{"formula": "KCuTe", "sg": "No. 187", "xc": "r2SCAN+rVV10", "energy separation ΔE to the next valence band [eV]": 0.00}
{"formula": "C13H12N4O3S", "sg": "No. 11", "xc": "r2SCAN+rVV10", "energy separation ΔE to the next valence band [eV]": 0.38}
{"formula": "KAg(SO4)2", "sg": "No. 2", "xc": "r2SCAN meta-GGA", "energy separation ΔE to the next valence band [eV]": 0.12}
{"formula": "C12H10N4O3", "sg": "No. 2", "xc": "r2SCAN+rVV10", "energy separation ΔE to the next valence band [eV]": 0.11}
{"formula": "GaNb3(PO4)6", "sg": "No. 146", "xc": "r2SCAN meta-GGA", "energy separation ΔE to the next valence band [eV]": 0.00}
{"formula": "Cs5TlF6", "sg": "C2/m", "xc": "r2SCAN meta-GGA", "energy separation ΔE to the next valence band [eV]": 0.74}
{"formula": "AcHSe", "sg": "No. 194", "xc": "r2SCAN meta-GGA", "energy separation ΔE to the next valence band [eV]": 0.00}
{"formula": "CsNa(ClO3)2", "sg": "C2/c", "xc": "r2SCAN meta-GGA", "energy separation ΔE to the next valence band [eV]": 0.04}